Computed values

compound	space group	system	method	remark	calculated E<sub>g</sub> [eV]
trigonal MoCo<sub>3</sub>Si<sub>5</sub>	P3m1	-	HSE06	-	0.00
La<sub>2</sub>Sc	-	(110)-oriented film, ~10 Å thick, outermost La replaced by Y	PBEsol	-	0.00
Ag2In2GaSn3	C222	-	HSE06	doubtful: it relaxed to a cell whose proportions differ from the given one's by over 8%	0.00
cubic MnRhTe	F-43m	-	HSEsol	-	0.00
hexagonal Sc<sub>4</sub>ZnC<sub>2</sub>Bi	P-6m2	(11-20) slab, t<sub>film</sub> = 5.0 Å	HSE06	-	0.00
Sc2BiSbTe6	Pm	-	rev-vdW-DF2	-	0.48
orthorhombic Ta<sub>3</sub>Mn<sub>3</sub>Co<sub>3</sub>AlGa<sub>2</sub>	Imm2	-	HSE06	-	1.24
Ca2Ti2SnO8	C2/m	-	HSE06	-	4.65